{"formula": "tetragonal Nb9Mn2Ni2Ge", "sg": "I4/mcm", "xc": "GGA-PBE", "cell parameter a [angstrom]": 13.28, "cell length c [angstrom]": 5.108}